Calculated properties

* iron thallium sulfide Fe2TlS2 (space group I4/mmm, tetragonal): PBEsol density of states within about 0.4 eV of the Fermi level 0.440 states/eV per atom
* intermetallic Ag4Cu3 (space group R-3m, rhombohedral): LDA density of states within about 0.4 eV of the Fermi level 0.272 states/eV per atom
* La2RhNiB2N2 (space group P-4m2, tetragonal), Al-for-B substitution, 12.5% Al doping: PBEsol density of states within about 0.4 eV of the Fermi level 0.310 states/eV per atom
* intermetallic Ba3CaNi (space group R-3m, rhombohedral): HSE06 density of states within about 0.4 eV of the Fermi level 0.670 states/eV per atom
* intermetallic HfNbZn2 (space group P4/mmm, tetragonal): PBEsol density of states within about 0.4 eV of the Fermi level 0.649 states/eV per atom
* YB2C2 (space group I4/mcm, tetragonal): HSE06 density of states within about 0.4 eV of the Fermi level 0.150 states/eV per atom
* intermetallic Mg3PtPd2Zn3 (space group P-62m, hexagonal), Cd-for-Zn substitution, on 1 of 9 sublattice sites: HSE12 density of states within about 0.4 eV of the Fermi level 0.271 states/eV per atom
* intermetallic HfNb2Mo3 (space group P4/mmm, tetragonal), Ti-for-Nb substitution, on 1 of 8 sublattice sites: HSE06 density of states within about 0.4 eV of the Fermi level 0.945 states/eV per atom
* Ca2Au3Ga4Al (space group C222), Ge substituting for Ga (site 2 of 3), 1 in 12: r2SCAN+SOC density of states within about 0.4 eV of the Fermi level 0.375 states/eV per atom
* ordered SrSi0.25Ge0.75 (space group Pmm2, orthorhombic), Zn-for-Ge substitution (site 3 of 3), on 1 of 12 sublattice sites: HSE06 density of states within about 0.4 eV of the Fermi level 0.241 states/eV per atom
* intermetallic AuCu2 (space group I41/amd, tetragonal): r2SCAN density of states within about 0.4 eV of the Fermi level 0.271 states/eV per atom
* AuCu2SiS4 (space group I-42m): r2SCAN+SOC (remark: doubtful: the average over energy may be far from the value at the Fermi level itself, and can even change the other way) density of states within about 0.4 eV of the Fermi level 0.495 states/eV per atom
* ordered Ba0.25Ca0.75Al2 (space group Cm, monoclinic), neutral Al vacancy (site 1 of 6), 36-atom supercell: r2SCAN density of states within about 0.4 eV of the Fermi level 0.468 states/eV per atom
* intermetallic Au6Zn8Sn (space group R-3, rhombohedral): vdW-DF density of states within about 0.4 eV of the Fermi level 0.246 states/eV per atom
* Nb2Pt3S8Se2 (space group P-3m1, trigonal), Bi-for-Se substitution, on 1 of 6 sublattice sites: LDA density of states within about 0.4 eV of the Fermi level 0.358 states/eV per atom
* hafnium cobalt germanide HfCoGe (space group P4/nmm, tetragonal): WC density of states within about 0.4 eV of the Fermi level 0.706 states/eV per atom